First-principles data

With LAK on r2SCAN geometries, we obtain for an In atom (bonded to 5 O; 3.69 Å from the defect) at interstitial H (charge +1; as a hydroxyl; nearest metals In at 2.6 Å, In at 2.6 Å, Zn at 2.8 Å, Ga at 3.0 Å and Ga at 3.0 Å) in low-density amorphous InGaZnO4 (5.53 g/cm³) (remark: such values missed their lab check, which had only other elements; a learned potential made the glass; the sign means little, as η is near 1) a ¹¹⁵In quadrupolar coupling constant C_Q of -253 MHz.